crystal, symmetry, theory, result
Au2EuGe2, "I4/mmm, No. 139", r2SCAN meta-GGA, resistivity times mean free path along worst axis 17.5 ×10⁻¹⁶ Ω m²
C11H12O5, "P-1, No. 2", r2SCAN+rVV10, electron density of states mass 6.4 m_e; effective density of conduction states at 300 K 4.1e+20 per cm³; distance to the next conduction band 0.47 eV; hole mass 29 m_e; hole density of states mass 15 m_e; effective density of valence states at 300 K 1.5e+21 per cm³